{"formula": "Ti₅Al₂CN₂(101̄1) surface", "sg": "R3̄m", "xc": "DFT-r2SCAN", "surface energy [J/m2]": 2.13}